{"compound": "clean Ag(111) single-crystal surface", "system": "ordered monolayer of the carboxylic acid C5H10O2 (R-COOH → RCOO* + ½ H2, R = butyl), 3.97 molecules per nm², 2 per cell", "method": "rev-vdW-DF2", "remark": "this kind of calculation missed its lab check; such changes were mostly too negative", "work function difference (coated minus uncoated) [eV]": -0.26}
{"compound": "clean Mo(110) single-crystal surface", "system": "ordered monolayer of the carboxylic acid C7H6O2 (R-COOH → RCOO* + ½ H2, R = phenyl), 3.58 molecules per nm², 1 per cell", "method": "r²SCAN+rVV10 on rev-vdW-DF2 geometries", "remark": "this kind of calculation missed its lab check; such changes were mostly too negative; a carboxylate has bent over, and binds through its carbon too", "work function difference (coated minus uncoated) [eV]": -0.85}
{"compound": "bare W(110)", "system": "ordered monolayer of the carboxylic acid C7H6O2 (R-COOH → RCOO* + ½ H2, R = phenyl), 4.04 molecules per nm², 2 per cell", "method": "optB88-vdW on rev-vdW-DF2 geometries", "remark": "this kind of calculation missed its lab check; such changes were mostly too negative; noisy by about 0.05 eV", "work function difference (coated minus uncoated) [eV]": -1.96}
{"compound": "bare m-HfO₂(1̄11) surface", "system": "ordered monolayer of the thiol C2H6S (R-SH → RS* + H*, R = ethyl, H* on a surface anion), 4.58 molecules per nm², 2 per cell", "method": "optB88-vdW on rev-vdW-DF2 geometries", "remark": "this kind of calculation missed its lab check; such changes were mostly too negative; protons moved, so the layer isn't quite the equation's product", "WF shift vs. uncoated substrate (flat-band vacuum-level step) [eV]": -0.95}
{"compound": "bare (101)-oriented anatase TiO₂ substrate", "system": "ordered monolayer of the sulfonic acid C18H38O3S (R-SO3H → RSO3* + H*, R = octadecyl, H* on a surface anion), 5.17 molecules per nm², 2 per cell", "method": "BEEF-vdW on rev-vdW-DF2 geometries", "remark": "this kind of calculation missed its lab check; such changes were mostly too negative", "WF shift vs. uncoated substrate (flat-band vacuum-level step) [eV]": -0.79}
{"compound": "pristine TiN(100)", "system": "ordered monolayer of the phosphonic acid C4H11O3P (R-PO(OH)2 → RPO3H* + ½ H2, R = butyl), 4.48 molecules per nm², 2 per cell", "method": "optB88-vdW on rev-vdW-DF2 geometries", "remark": "this kind of calculation missed its lab check; such changes were mostly too negative; noisy by about 0.05 eV", "work function difference (coated minus uncoated) [eV]": 0.42}
{"compound": "hydroxyl-covered (0001) plane of α-phase Al₂O₃ with 15.3 × 10¹⁴ bridging OH groups per cm²", "system": "ordered monolayer of the aminosilane C14H16F17NSi (O-H* + R-SiMe2(NMe2) → O-SiMe2R* + HNMe2, R = 1H,1H,2H,2H-perfluorodecyl), 2.04 molecules per nm², 2 per cell", "method": "optB88-vdW on rev-vdW-DF2 geometries", "remark": "this kind of calculation missed its lab check; such changes were mostly too negative", "WF shift vs. uncoated substrate (flat-band vacuum-level step) [eV]": 1.00}
{"compound": "clean Cu(100) single-crystal surface", "system": "ordered monolayer of the thiol C11H24S (R-SH → RS* + ½ H2, R = undecyl), 5.26 molecules per nm², 2 per cell", "method": "BEEF-vdW on rev-vdW-DF2 geometries", "remark": "this kind of calculation missed its lab check; without the metal adatoms that real thiolates bind; such changes were mostly too negative", "work function difference (coated minus uncoated) [eV]": -1.40}